Computed values

r2SCAN-D4//ωB97X-D3(BJ) run on gas-phase ligand exchange MoCp(CO)2(NO) + AlH3 → MoH(CO)2(NO) + AlH2Cp (remark: not checked against measurements; one step's saddle wasn't found in DFT) finished: TS enthalpy at 298 K relative to separated reactants (singlet pathway, step 1 of 2) = 21.0 kJ/mol
r2SCAN-D4//ωB97X-D3(BJ) run on gas-phase ligand exchange Ni(CH2CHCH2)Cp + Al(CH3)3 → Ni(CH3)Cp + Al(CH2CHCH2)(CH3)2 (remark: not checked against measurements; spin-contaminated) finished: TS enthalpy at 298 K relative to separated reactants (singlet pathway, step 1 of 2) = 44.1 kJ/mol
r2SCAN-D4//ωB97X-D3(BJ) run on gas-phase oxidative addition WCp2 + CH4 → WH(CH3)Cp2 (remark: the same calculation in ωB97M-V missed its lab check on activation energies; DFT didn't confirm the whole path; strong spin-orbit coupling is left out) finished: TS enthalpy at 298 K relative to separated reactants (singlet pathway, step 2 of 2) = 32.4 kJ/mol
r2SCAN-D4//ωB97X-D3(BJ) run on the gas-phase oxidative addition Mo(CH2CHCH2)Cp(CO) + Si2H6 → Mo(CH2CHCH2)(SiH3)2Cp(CO) (remark: the same calculation in ωB97M-V missed its lab check on activation energies; part of the path wasn't followed, so the barrier may be higher) finished: TS enthalpy at 298 K relative to separated reactants (singlet pathway, step 1 of 2) = -6.9 kJ/mol